HgC2O2F3 (P-1) by r2SCAN+rVV10 → heat of formation -1.34 eV atom⁻¹